| compound | symmetry | case | theory | remark | result |
|---|---|---|---|---|---|
| ferroelectric orthorhombic HfO2 | - | V_O-V_Hf associate, ground-state configuration in each charge state | DFT-r2SCAN | the supercell may bias an open shell's anisotropy; not checked against measurements | strain derivative of the defect formation energy, dE_f/dε, for biaxial tension in the (001) plane, q = -3, E_F at the VBM -62 meV/%; formation energy change per unit tensile strain under [100] uniaxial stress, q = -3, E_F at the valence band maximum 33 meV/% |
| rock-salt MgO | - | point defect Fe_Mg, ground-state configuration in each charge state | DFT-r2SCAN | the supercell may bias an open shell's anisotropy; not checked against measurements | min. slope of formation energy vs. (001) biaxial tensile strain across orientational variants of the defect, charge 0 -52 meV/%; biaxial strain coefficient of the defect formation energy ((001) plane, tensile positive), highest value over all orientations, charge state 0 -12 meV/%; strain derivative of the defect formation energy for uniaxial stress along [110] (tensile strain positive), charge state 0, minimum over defect orientations -25 meV/%; dE_f/dε for uniaxial stress ∥ [110] (ε > 0 in tension, q = 0, max. over orientations) -6 meV/% |
| β-Ga2O3 | C2/m | Ag on Ga's site, in its lowest form at each charge | DD-r2SCAN | the supercell may bias an open shell's anisotropy; not checked against measurements | strain derivative of the defect formation energy, dE_f/dε, for biaxial tension in the (001) plane, q = +1, E_F at the VBM -63 meV/%; formation energy change per unit tensile strain under [100] uniaxial stress, q = +1, E_F at the valence band maximum 17 meV/% |
| β-Si3N4 | - | point defect Ag_i, ground-state configuration in each charge state | DFT-r2SCAN | the supercell may bias an open shell's anisotropy; not checked against measurements | biaxial strain coefficient of the formation energy, (001) plane, tensile strain positive, charge state q = 0 -182 meV/%; ∂E_form/∂ε for [100] uniaxial loading with free lateral relaxation, tensile strain positive, charge 0 -53 meV/% |
| ZnGaInO4 | P2/m, monoclinic | Zn_Ga-Sn_Ga associate, ordered-cation model, ground-state structure for each q | DFT-HSE06 | the supercell may bias an open shell's anisotropy; not checked against measurements | strain derivative of the defect formation energy, dE_f/dε, for biaxial tension in the (001) plane, q = +1, E_F at the VBM -35 meV/%; formation energy change per unit tensile strain under [100] uniaxial stress, q = +1, E_F at the valence band maximum -5 meV/% |
| bixbyite In2O3 | Ia-3, cubic | point defect Cu_In, ground-state configuration in each charge state | DFT-r2SCAN | the supercell may bias an open shell's anisotropy; not checked against measurements | biaxial strain coefficient of the formation energy, (001) plane, tensile strain positive, charge state q = 0 88 meV/%; strain derivative of the defect formation energy for uniaxial stress along [110] (tensile strain positive), charge state 0, minimum over defect orientations 23 meV/%; dE_f/dε for uniaxial stress ∥ [110] (ε > 0 in tension, q = 0, max. over orientations) 37 meV/% |
| alpha-Al2O3 | R-3c | Mg on Al's site, in its lowest form at each charge | DD-r2SCAN | the supercell may bias an open shell's anisotropy; not checked against measurements | strain derivative of the defect formation energy, dE_f/dε, for biaxial tension in the (001) plane, q = +1, E_F at the VBM -124 meV/%; strain derivative of the defect formation energy for uniaxial stress along [100] (tensile strain positive), charge state +1, E_F at the VBM, minimum over defect orientations -72 meV/%; upper limit over orientations of the formation energy vs. tensile strain slope, uniaxial stress along [100], charge +1, Fermi energy at the valence band edge -13 meV/% |
| alpha-quartz SiO2 | P3221 | Re on Si's site, in its lowest form at each charge | DFT-HSE06 | the supercell may bias an open shell's anisotropy; not checked against measurements | strain derivative of the defect formation energy, dE_f/dε, for biaxial tension in the (001) plane, q = +1, E_F at the VBM -12 meV/%; strain derivative of the defect formation energy for uniaxial stress along [100] (tensile strain positive), charge state +1, E_F at the VBM, minimum over defect orientations -14 meV/%; upper limit over orientations of the formation energy vs. tensile strain slope, uniaxial stress along [100], charge +1, Fermi energy at the valence band edge 9 meV/% |
| baddeleyite (ZrO2) | - | V_O-Mg_Zr associate, ground-state configuration in each charge state | DFT-r2SCAN | the supercell may bias an open shell's anisotropy; not checked against measurements | strain derivative of the defect formation energy, dE_f/dε, for biaxial tension in the (001) plane, q = -1, E_F at the VBM 0 meV/%; formation energy change per unit tensile strain under [100] uniaxial stress, q = -1, E_F at the valence band maximum -52 meV/% |
| hexagonal La2O3 | - | point defect Al_La, ground-state configuration in each charge state | DD-r2SCAN | the supercell may bias an open shell's anisotropy; not checked against measurements | strain derivative of the defect formation energy, dE_f/dε, for biaxial tension in the (001) plane, q = +1, E_F at the VBM 224 meV/%; strain derivative of the defect formation energy for uniaxial stress along [100] (tensile strain positive), charge state +1, E_F at the VBM, minimum over defect orientations 7 meV/%; upper limit over orientations of the formation energy vs. tensile strain slope, uniaxial stress along [100], charge +1, Fermi energy at the valence band edge 61 meV/% |
| ordered Hf0.5Zr0.5O2 | Pc, monoclinic | point defect Mn_Hf, chemically ordered alloy, most stable configuration at every charge state | DFT-HSE06 | the supercell may bias an open shell's anisotropy; not checked against measurements | strain derivative of the defect formation energy, dE_f/dε, for biaxial tension in the (001) plane, q = -2, E_F at the VBM -60 meV/%; formation energy change per unit tensile strain under [100] uniaxial stress, q = -2, E_F at the valence band maximum 23 meV/% |